{"formula": "Sc4ZrRu5", "sg": "#123", "case": "(110) face, 6.8 Å thick layer", "xc": "v2-sregTM", "DOS near E_F (about ±0.2 eV) [states/eV per atom]": 1.102}
{"formula": "CaLa2Zn", "sg": "#71", "xc": "LDA", "DOS near E_F (about ±0.2 eV) [states/eV per atom]": 0.972, "mean Fermi speed [10⁵ m/s]": 3.229}
{"formula": "LaScSe2", "case": "(11-20) film, about 12 Å thick (on the ordered crystal's own axes), with Y for the outermost La", "xc": "PBEsol", "DOS near E_F (about ±0.2 eV) [states/eV per atom]": 0.530}
{"formula": "Al5Se8", "case": "thin (001)-oriented layer, thickness ~10 Å, Te replacing the outermost Se atoms", "xc": "LDA", "remark": "doubtful", "DOS near E_F (about ±0.2 eV) [states/eV per atom]": 0.252}
{"formula": "Y3Rh2In", "sg": "#123", "case": "(110) face, 4.8 Å thick layer", "xc": "vdW-DF2", "remark": "doubtful", "DOS near E_F (about ±0.2 eV) [states/eV per atom]": 0.715}
{"formula": "VTe3", "sg": "#11", "case": "2D slab, 1-layer-thick film", "xc": "optPBE-vdW", "DOS near E_F (about ±0.2 eV) [states/eV per atom]": 0.641, "spin polarisation of the electronic states near the Fermi level [%]": 35.59, "maximum site-projected spin moment [Bohr magnetons]": 0.829}
{"formula": "BaPdSi", "sg": "#198", "case": "(001) face, 13.3 Å thick layer", "xc": "r2SCAN", "DOS near E_F (about ±0.2 eV) [states/eV per atom]": 0.477}
{"formula": "Rb3Bi", "case": "(110) film, about 10 Å thick, with Na for the outermost Rb", "xc": "r2SCAN", "DOS near E_F (about ±0.2 eV) [states/eV per atom]": 0.539}
{"formula": "Y4Al2O", "case": "thin (100)-oriented layer, ~11 Å thick, indexed on the ordered crystal's axes, outermost Y replaced by In", "xc": "HSE06", "DOS near E_F (about ±0.2 eV) [states/eV per atom]": 0.377}
{"formula": "Ta2NbAl2", "case": "(100) film, about 14 Å thick (on the ordered crystal's own axes), with Ga for the outermost Al", "xc": "PBEsol", "DOS near E_F (about ±0.2 eV) [states/eV per atom]": 0.627}
{"formula": "CaMgIn", "sg": "#129", "case": "(100) face, 13.3 Å thick layer", "xc": "PBEsol", "remark": "doubtful", "DOS near E_F (about ±0.2 eV) [states/eV per atom]": 0.518}
{"formula": "V2S", "sg": "#129", "case": "2D slab, 2 layers thick", "xc": "rVV10", "DOS near E_F (about ±0.2 eV) [states/eV per atom]": 0.818}
{"formula": "Sc4GaC2Bi", "sg": "#187", "case": "(11-20) face, 8.4 Å thick layer", "xc": "LDA", "DOS near E_F (about ±0.2 eV) [states/eV per atom]": 0.395}
{"formula": "BaNi3", "sg": "#166", "case": "(11-20) face, 10.2 Å thick layer", "xc": "PBEsol", "DOS near E_F (about ±0.2 eV) [states/eV per atom]": 1.277}
{"formula": "TiPtSi2", "sg": "#31", "case": "(100) face, 10.0 Å thick layer", "xc": "MS-B86bl", "DOS near E_F (about ±0.2 eV) [states/eV per atom]": 0.457}
{"formula": "Ta2W3Mo2", "sg": "#166", "case": "(0001) face, 12.9 Å thick layer", "xc": "r2SCAN", "DOS near E_F (about ±0.2 eV) [states/eV per atom]": 0.780}